Calculated properties

According to r²SCAN, GaNi6Fe (P4/mmm, No. 123) has a second-order elastic constant C11 of 287 GPa, a second-order elastic constant C12 of 162 GPa, a second-order elastic constant C13 of 169 GPa, a second-order elastic constant C33 of 283 GPa, a second-order elastic constant C44 of 142 GPa and a second-order elastic constant C66 of 140 GPa.
At the r²SCAN level, Ag6InGa8 (R-3) shows an EFG tensor eigenvalue Vzz for Ag of 2.65 ×10²¹ V/m², an Ag quadrupolar asymmetry parameter ηQ of 0.73, an EFG tensor eigenvalue Vzz for In of 20.9 ×10²¹ V/m², an In quadrupolar asymmetry parameter ηQ of 0.00, a magnitude of the In quadrupole coupling constant of 390 MHz and a highest NQR transition frequency for In of 64.9 MHz.
At the r2SCAN+U level, CaNiSc4O8 (R3m) shows a largest on-site spin moment (sphere-integrated) of 1.69 μB.
According to r2SCAN+rVV10, CuOHCl (P2_1/c, No. 14) has a ratio of bulk modulus to shear modulus of 2.36, a speed of longitudinal sound waves of 4.58 km/s, a transverse speed of sound of 2.38 km/s, an average sound velocity of 2.67 km/s, a Debye temperature of 342 K and a minimum phonon thermal conductivity of 0.96 W/m·K.
At the r2SCAN+rVV10 level, Ge4SeS3 (P-1) shows a density of states effective mass of holes of 1.2 m_e, an effective density of states in the valence band at 300 K of 3.5e+19 cm^-3 and a valence-band separation Ev1 − Ev2 of 0.59 eV.
According to r2SCAN+rVV10 shifted to the HSE06 gap, UCoTlSe3 (Cmcm, No. 63) has a refractive index n (λ → ∞) of 2.92, an optical permittivity ε_opt of 8.53, a refractive index at 589 nm of 3.47, an optical anisotropy Δn in the long-wavelength limit of 0.401, a Δn at 589 nm of 0.866 and a photon energy hν at the 1 per micron onset of direct absorption of 1.78 eV.
At the r²SCAN level, Al3Pd5 (Pbam, No. 55) shows a second-order elastic constant C11 of 280 GPa, a second-order elastic constant C12 of 103 GPa, a second-order elastic constant C13 of 138 GPa, a second-order elastic constant C22 of 265 GPa, a second-order elastic constant C23 of 153 GPa and a second-order elastic constant C33 of 241 GPa.
At the r²SCAN level, LaPtCuGa2 (P4/nmm) shows a 5d-projected local density of states at the Fermi level per eV per lanthanum atom of 0.99, a 4f-projected local density of states at the Fermi level per eV per lanthanum atom of 0.10, a 5d-projected local density of states at the Fermi level per eV per platinum atom of 0.29, a 3d-projected local density of states at the Fermi level per eV per copper atom of 0.15, a 4s-projected local density of states at the Fermi level per eV per gallium atom of 0.051 and a 4p-projected local density of states at the Fermi level per eV per gallium atom of 0.64.
At the HSE level, La2NTeF (I-4m2, No. 119) shows a calculated band gap of 2.63 eV.
According to r²SCAN, Hf3MnCo2 (P4/mmm) has an avg. Bader charge (Hf) of 1.28 e, an avg. Bader charge (Mn) of -1.23 e and an avg. Bader charge (Co) of -1.31 e.
At the r²SCAN level, Sn2Au2Sr (I4/mmm, No. 139) shows a 4d-projected local density of states at the Fermi level per eV per strontium atom of 0.35, a 5d-projected local density of states at the Fermi level per eV per gold atom of 0.10, a 5s-projected local density of states at the Fermi level per eV per tin atom of 0.085 and a 5p-projected local density of states at the Fermi level per eV per tin atom of 0.45.
According to r2SCAN+rVV10, Cd2P2Se6 (C2/m, No. 12) has an average Bader volume per Cd atom of 17.9 Å³, an average Bader volume per P atom of 14.7 Å³ and an average Bader volume per Se atom of 31.1 Å³.
At the r²SCAN level, Pd8Sc2Te (P4/mmm, No. 123) shows a wavelength of the dip in R(λ) of 480 nm and a dip reflectivity R_dip of 54 %.
According to r²SCAN, AlLaGe (P6_3/mmc, No. 194) has an EFG tensor eigenvalue Vzz for La of 3.57 ×10²¹ V/m², a La quadrupolar asymmetry parameter ηQ of 0.00, a magnitude of the La quadrupole coupling constant of 17.8 MHz, a highest NQR transition frequency for La of 3.81 MHz, an EFG tensor eigenvalue Vzz for Al of -0.97 ×10²¹ V/m² and an Al quadrupolar asymmetry parameter ηQ of 0.00.
According to r²SCAN, Pa4AmO10 (R-3m) has a magnetic moment of 0.35 μB per atom.
According to r2SCAN+rVV10 shifted to the HSE06 gap, BaSiP2 (I-42d, No. 122) has a refractive index n (λ → ∞) of 2.99, an optical permittivity ε_opt of 8.96, a refractive index at 589 nm of 3.40, an optical anisotropy Δn in the long-wavelength limit of 0.318, a Δn at 589 nm of 0.414 and a photon energy hν at the 1 per micron onset of direct absorption of 2.36 eV.
At the r²SCAN level, YFeRh4Ga2 (P4/mmm) shows a 4d-projected local density of states at the Fermi level per eV per yttrium atom of 0.19, a 3d-projected local density of states at the Fermi level per eV per iron atom of 0.58, a 4d-projected local density of states at the Fermi level per eV per rhodium atom of 0.41, a 4s-projected local density of states at the Fermi level per eV per gallium atom of 0.010 and a 4p-projected local density of states at the Fermi level per eV per gallium atom of 0.16.
At the r²SCAN level, ZnLiNaP2O7 (C222_1, No. 20) shows an EFG tensor eigenvalue Vzz for Na of 1.40 ×10²¹ V/m², a Na quadrupolar asymmetry parameter ηQ of 0.63, a magnitude of the Na quadrupole coupling constant of 3.53 MHz, a highest NQR transition frequency for Na of 1.88 MHz, an EFG tensor eigenvalue Vzz for Li of 0.096 ×10²¹ V/m² and a Li quadrupolar asymmetry parameter ηQ of 0.14.
At the r²SCAN level, La3Ir3Si (C2/m) shows a DOS at the Fermi level of 0.50 per eV per atom.
At the r²SCAN level, Mg8IrGa2 (C2/m) shows an avg. Bader charge (Mg) of 1.45 e, an avg. Bader charge (Ir) of -5.30 e and an avg. Bader charge (Ga) of -3.16 e.
At the r2SCAN+U level, InMgCeCl6 (P-31c, No. 163) shows a cerium site moment of 0.99 μB.
According to r2SCAN+U, FeNiNaF6 (P-31c, No. 163) has a valence-band hole effective mass within the ab plane of 48 m_e.
According to HSE, Pb3SnBr8 (R-3m) has a calculated minimum direct energy gap of 2.94 eV, a calculated electronic band gap Eg with SOC included of 2.49 eV and a calculated lowest direct bandgap including spin-orbit interaction of 2.53 eV.
At the r2SCAN+rVV10 level, Mo2WTe4Se2 (P3m1, No. 156) shows a D(EF) with spin-orbit interaction of 0.015 per eV per atom.